DFT results

ordered Mg0.75Cd0.25Se [Cmmm, No. 65] by TPSSh -> computed smallest valence-to-conduction band gap at the same k-point 1.714 eV
Mg3Nb2O8 [C2/m, No. 12] by r2SCAN (remark: doubtful) -> hole effective mass mh* harmonically averaged over directions 3.032 m_0